First-principles data

formula & symmetry & system & functional & result \\
\hline
TiTa$_3$V$_8$ & P3m1 & v$_\text{V}^{0}$ defect (site 2 of 4), supercell size: 36 atoms & DFT-r2SCAN & average DOS within approximately ±0.4 eV of the Fermi level 1.194 states/eV per atom \\
Cs$_3$KLi$_2$Sb$_2$ & Pm & - & DFT-r2SCAN & m$_e$* 0.23 m_0 \\